Simulation summary

Formula & Symmetry & Method & Result \\
\hline
Fr$_{2}$KScF$_{6}$ & Fm$\bar{3}$m, #225 & r2SCAN meta-GGA & slope of E$_{g}$ versus pressure 153 meV/GPa; calculated slope of E$_{g}$ versus the natural logarithm of volume -5.69 eV; calculated direct-gap volume deformation potential a$_{V}$ -6.52 eV; inverse volume compressibility 37.2 GPa \\
TiOF (titanium(III) oxyfluoride) & P2/m, #10 & r2SCAN+U & slope of E$_{g}$ versus pressure -21.0 meV/GPa; calculated slope of E$_{g}$ versus the natural logarithm of volume 3.67 eV; calculated direct-gap volume deformation potential a$_{V}$ 1.16 eV; log-log slope of magnetic moment versus volume 1.02; inverse volume compressibility 175 GPa \\